[r²SCAN+rVV10] polar orthorhombic (Pca21) HfO2 with Sc on 12.5% of the cation sites and W on 6.25% of the cation sites, stress-free, one quasi-random Hf26Sc4W2O64 cell, single domain, axis 1 the long one and 3 along the polarization as counted from fluorite (remark: not checked against measurements): piezoelectric tensor component e33 = -1.59 C/m2, piezoelectric tensor component e31 = -2.20 C/m2, piezoelectric tensor component e32 = -1.68 C/m2, piezoelectric tensor component e15 = -0.38 C/m2, piezoelectric tensor component e24 = 0.58 C/m2
[DFT-LDA] tin-doped Hf0.5Zr0.5O2 in the polar Pca2_1 phase, Sn on 6.25% of cation sites, (111) film at -2% biaxial strain, one quasi-random Hf15Zr15Sn2O64 cell, single domain, axis 1 the long one and 3 along the polarization as counted from fluorite (remark: not checked against measurements): piezoelectric tensor component e33 = -2.17 C/m2, piezoelectric tensor component e31 = -1.14 C/m2, piezoelectric tensor component e32 = -1.66 C/m2, piezoelectric tensor component e15 = -0.12 C/m2, piezoelectric tensor component e24 = 0.71 C/m2
[r²SCAN+rVV10] lanthanum- and scandium-doped Pca2_1 ZrO2 with the two dopants on 6.25% and 6.25% of the cation sites respectively and 3.12% of the O sites vacant for charge compensation, stress-free, one quasi-random Zr28La2Sc2O62 cell, single domain, axis 1 the long one and 3 along the polarization as counted from fluorite (remark: not checked against measurements; a more distorted form of the stress-free polar phase is lower): piezoelectric tensor component e33 = -1.45 C/m2, piezoelectric tensor component e31 = -0.98 C/m2, piezoelectric tensor component e32 = -1.67 C/m2, piezoelectric tensor component e15 = -0.09 C/m2, piezoelectric tensor component e24 = 0.64 C/m2
[DFT (PBEsol)] Hf0.75Zr0.25O2:Mg (Pca2₁, 3.12% cation-site substitution, 1.56% of O sites vacant for charge balance), stress-free, one quasi-random Hf23Zr8MgO63 cell, single domain, axis 1 the long one and 3 along the polarization as counted from fluorite (remark: not checked against measurements): piezoelectric tensor component e33 = -1.23 C/m2, piezoelectric tensor component e31 = -1.37 C/m2, piezoelectric tensor component e32 = -1.44 C/m2, piezoelectric tensor component e15 = -0.22 C/m2, piezoelectric tensor component e24 = 0.68 C/m2